Calculated properties

crystal & symmetry & case & theory & remark & result \\
\hline
NiCl$_{2}$(10$\bar{1}$4) with an extra NiCl$_{2}$ formula unit & - & reaction Ni(hfac)* + Cl* + Hhfac(g) → Ni(hfac)2* + HCl(g) at the added Ni atom (originally bonded to 4 Cl), in-plane supercell area: 1.44 nm2 & ωB97M-V//r2SCAN+rVV10 & not checked against measurements; crowded by its periodic images & reaction energy for uptake of the ligand -0.39 eV \\
aqueous equilibrium [La(H2O)9]³⁺ + C2H4O7P2⁴⁻ ⇌ [La(C2H4O7P2)(H2O)5]⁻ + 4 H2O & - & ligand, in any protonation state: 1-hydroxyethane-1,1-diphosphonate & r2SCAN-D4/SMD//B3LYP-D4 with no outer waters & the same calculation in ωB97M-V/SMD missed its lab check; the method's mean absolute error on like measurements is 8.8 log units & log stability constant (log₁₀ K) at 25 °C 27.8 \\
β-Ga2O3 & C2/m & Mg on Ga's site next to interstitial H, charge +1, spin 1/2, on the Ga site with 6 O at a mean 2.00 Å, about C1 symmetry, nucleus: Ga with 4 O at 1.80 to 1.92 Å, 1.92 Å from the atom with the most spin & DD-PBE0 on HSE06 geometries & the isotropic part lacks core polarization & isotropic hyperfine parameter a(⁶⁹Ga) -75.7 MHz; dipolar hyperfine coupling T(⁶⁹Ga) (A∥ = A$_{iso}$ + 2T) 2.21 MHz \\
bare (111) face of Cu & - & one impact of a neutral 5 eV H atom, incidence: normal, aim offset: 0.1 Å from the highest Cu, impact parameters: 0.10 Å (Cu, top) and 1.36 Å (Cu, 2.1 Å below top), slab: 0 K, depth origin: highest host atom (negative = above) & r2SCAN molecular dynamics & the total energy wasn't well conserved; one trajectory, not a mean; leaves out the loss to the electrons, which may be larger & ΔE$_{pot}$(t = 0.3 fs) -0.06 eV; ΔE$_{pot}$(t = 2.2 fs) -1.06 eV; ΔE$_{pot}$(t = 4 fs) -2.10 eV; ΔE$_{pot}$(t = 6.2 fs) 4.73 eV; ΔE$_{pot}$(t = 6.5 fs) 4.68 eV; ΔE$_{pot}$(t = 8.5 fs) -2.12 eV \\
bare W(110) slab & - & (cyclopentadienyl)tris(dimethylamido)hafnium adsorbed on a full inhibitor layer of methanethiol (bound by MeSH → CH3S* + ½ H2; 8.1 per nm²), 10 Pa gas pressure, 1.48 nm² cell & transition-state theory on rev-vdW-DF2//r2SCAN+rVV10 & not checked against measurements; with estimated vibrations & log10 of the equilibrium fractional coverage by the intact molecule at 250 °C, ignoring reactions -10.1 \\
HCl adsorbed on bare TiN(111), ending in Ti & - & coverage 1.08 per nm², intact & r2SCAN+rVV10 & the slab's magnetism is unchecked; the slab's magnetism is probably much exaggerated; at best metastable, as a reacted form is lower in r2SCAN+rVV10 & shortest adsorbate–surface Cl–Ti distance 2.63 Å; largest Δd(Cl-H) on adsorption 0.023 Å \\
gaseous ReI5 & - & - & PBE0-D3(BJ) & - & minimum Re-I distance from the central atom to a ligand 2.561 Å; longest rhenium-iodine distance from centre to ligand 2.653 Å; intrinsic atomic orbital charge on the central Re 0.67 e; QTAIM charge on the central Re 1.03 e \\
gaseous Ta(OMe)2⁻ & - & triplet, anion of: dimethoxotantalum & ωB97X-D3(BJ) & a ground state's spin is unsure & q$_{Hirshfeld}$(Ta) -0.31 e; Hirshfeld partial charge of each methoxide ligand -0.35 e; Hirshfeld spin population on the Ta atom 2.01; sum of Hirshfeld atomic spin populations within each methoxy group -0.01 \\